DFT results

| formula | symmetry | case | theory | direction-averaged surface stress (tensile positive) [N/m] |
|---|---|---|---|---|
| (001)-oriented tetragonal PrSbTe surface | P4/nmm | Te-terminated, with Pr beneath | r²SCAN+rVV10 | 1.8 |
| tetragonal LaNi2Sn2 intermetallic | P4/nmm | (100) surface, LaNi2Sn2-terminated, with LaNi2Sn2 beneath | DFT-r2SCAN | 1.9 |
| (112)-oriented tetragonal strontium palladium silver germanide SrPdAgGe2 surface | I-4m2 | Ge-terminated, with SrPdAg beneath | DFT-r2SCAN | 0.4 |
| (102)-oriented orthorhombic molybdenum silicide MoSi2 surface | Pnma | Si-terminated, with 2 Si beneath | DFT-r2SCAN | 1.9 |
| (001)-oriented monoclinic NiAsO2 surface | P2/c | O-terminated, with NiAs beneath | DFT-r2SCAN | 1.3 |
| (120)-oriented triclinic ytterbium sulfide YbS2 surface | P-1 | terminated by 2 S, with 5 S beneath | DFT-r2SCAN | 1.4 |
| (10-10)-oriented C40 HfSn2 surface | - | terminated by half a plane of Hf, with 2 Sn beneath | DFT-r2SCAN | 0.7 |
| (110)-oriented half-Heusler MnAuSn surface | - | MnAuSn-terminated, with MnAuSn beneath | DFT-r2SCAN | 1.1 |
| orthorhombic Y3Zn4Ga4 intermetallic | Immm | (100) surface, Y3Zn4Ga4-terminated, with Y3Zn4Ga4 beneath | DFT-r2SCAN | 1.2 |
| (01-111)-oriented rhombohedral Sb2Se3 surface | - | terminated by Se (out of SbSe), with Sb (out of SbSe) and Se beneath | r²SCAN+rVV10 | 0.2 |
| (001)-oriented tetragonal CuIn2AsSe2 surface | I-4m2 | terminated by half a plane of Cu, with Se beneath | r²SCAN+rVV10 | 0.2 |
| CoRhAs | Pnma | (210) surface, ending in As over Rh | DFT-r2SCAN | 2.2 |
| ScSe5 | Cmcm | (021) surface, ending in half a plane of Se over Se | r²SCAN+rVV10 | -0.6 |
| AgScCr2O8 | I-4m2 | (100) surface, ending in O over O and AgScCr2O4 | DFT-r2SCAN | 0.3 |
| (110)-oriented monoclinic C7H9BrCuN surface | C2/c | terminated by half a plane of H, with H (out of CH), CH (out of C2H), H, H, half a plane of C, C, C (out of C2H), C (out of CH), 3 H, C, half a plane of H and C beneath | r²SCAN+rVV10 | 0.1 |
| (100)-oriented monoclinic HgSn3SbP surface | P21/m | Hg-terminated, with Sn and SnSb beneath | r²SCAN+rVV10 | -0.1 |